{"formula": "Te2AsPI2", "sg": "Pm", "xc": "DFT-LDA", "cell volume per atom [Å3/atom]": 29}
{"formula": "Au2Pt", "sg": "P-3m1", "xc": "EAM (force field)", "cell volume per atom [Å3/atom]": 16}
{"formula": "CaF2-type cobalt disilicide", "case": "+4.5% shear strain between [110] and [001]", "xc": "DFT-LDA", "lowest optical-branch frequency at the BZ center (negative for an imaginary mode) [cm⁻¹]": 333.9}
{"formula": "Ag2LiSbS4", "sg": "I-4", "xc": "HSE", "computed minimum direct energy gap [eV]": 1.979}
{"formula": "InAgZr", "sg": "P63/mmc", "xc": "HSE", "cell volume per atom [Å3/atom]": 21}
{"formula": "2H-SiGe", "xc": "Tersoff (force field)", "lowest optical-branch frequency at the BZ center (negative for an imaginary mode) [cm⁻¹]": 126.1}
{"formula": "MgSe2", "sg": "R-3m", "xc": "HSE", "lattice parameter along the a axis [Å]": 4.184, "c [Å]": 14.72, "density ρ [g/cm^3]": 4.069, "nearest-neighbor distance averaged over all atoms [Å]": 2.486, "distance from selenium to the closest atom in its first coordination shell [Å]": 2.363, "distance from selenium to the furthest atom in its first coordination sphere [Å]": 2.363}
{"formula": "BiZrLaO6", "sg": "P312", "case": "on the lattice of LaZrSbO6", "xc": "HSE", "computed minimum direct energy gap [eV]": 3.850}